Simulation summary

When Sn5Si3 in P-43m is calculated with PET-OMat-S (machine-learned potential), the atomic volume is 30 Å3/atom.

We ran PET-OMAD-S (machine-learned potential) on ordered PbS0.4Se0.6 in No. 12 (remark: without LO-TO splitting) and found that its highest optical phonon frequency at Γ is 189 cm^-1.

We ran PBE+D3(BJ) on the (110) facet of MgLiBi in No. 216 (9.2 Å slab) (remark: doubtful: it includes the strain energy of another functional's geometry) and found that its surface energy per unit area is 0.3 J/m2.

We ran DFT (r2SCAN) on Ba4HfZr3S12 in No. 2 and found that its ρ is 4.606 g/cm³, its avg. NN distance r_NN is 2.662 Å, its unit-cell edge length a is 7.028 Å, its unit-cell parameter b is 7.107 Å, its c is 10.01 Å and its mean interatomic distance between zirconium and its 6 nearest neighbouring atoms is 2.550 Å.

We ran AM05 on FePt4Ni3 in No. 115 and found that its DOS within ~0.4 eV of E_F is 1.209 states/eV per atom, its electron spin polarization in an energy window around E_F is -31.76 % and its maximum spin magnetic moment on a single atom is 2.924 μB.

When the (100) facet of CaN2 in No. 139 (3.6 Å slab) is calculated with PBE+D3, the DOS within ~0.2 eV of E_F is 0.457 states/eV per atom.

When an Au-on-Pt substitution in half-Heusler TiPtGe (substituted fraction x = 1/8) is calculated with DFT (r2SCAN) (remark: doubtful: it includes the strain energy of another functional's geometry), the substitutional energy is 2.5 eV.

We ran DFT (PBE) on the (010) facet of InGaAl2P4 in No. 8 (6.0 Å slab) and found that its electron affinity (EA) is 4.9 eV.

We ran DFT-LDA on the (001) surface of beta-MoB in Cmcm (9.2 Å film) and found that its DOS within ~0.2 eV of E_F is 0.640 states/eV per atom.

When the (100) facet of ordered Ge0.5Si0.5O2 in No. 12 (4.4 Å slab) is calculated with DFT (r2SCAN), the surface energy per unit area is 2.0 J/m2.

We ran DFT (r2SCAN) on the (001) facet of Th2CeO6 in No. 71 (11.7 Å slab) and found that its electron affinity (EA) is 2.7 eV.

When the (11-20) facet of w-BN in No. 186 (5.1 Å slab) is calculated with PET-OMAD-S (machine-learned potential), the surface energy per unit area is 2.4 J/m2.